SrSnS2 (P21/m), (010) surface, 10.4 Å film; HSE06; CBM depth below vacuum: 3.03 eV
In3GaPAs3 (010) (Cm), film thickness 6.3 Å; PBEsol+D3; CBM depth below vacuum: 4.52 eV
GaAl2N3 (C2/m), (100) surface, 18.5 Å film; PBEsol; CBM depth below vacuum: 2.97 eV
HfTeH2 (11-20) (R3m), film thickness 7.1 Å; PBEsol; CBM depth below vacuum: 3.90 eV
SrAg2SeTe (11-20) (P3m1), film thickness 6.8 Å; PBEsol; CBM depth below vacuum: 3.21 eV
CaBiO3 (010) (P21/c), film thickness 12.0 Å; LDA; CBM depth below vacuum: 3.89 eV
Ac2SiBr2, sheet; N12; CBM depth below vacuum: 4.00 eV
Mg2ZnO3 (100) (Cmc21), film thickness 9.8 Å; HSE06; CBM depth below vacuum: 2.37 eV
Ca2Ni3O8 (110) (C2/m), film thickness 15.0 Å; r2SCAN+rVV10; CBM depth below vacuum: 4.90 eV
SrHOCl (11-20) (P63mc), film thickness 8.2 Å; AM05; CBM depth below vacuum: 0.85 eV
LiTlSe2 (110) (I-42d), film thickness 6.3 Å; vdW-DF3-opt1; CBM depth below vacuum: 4.65 eV
Na3LiWO5 (110) (P-1), film thickness 8.7 Å; r2SCAN+D3(BJ); CBM depth below vacuum: 1.35 eV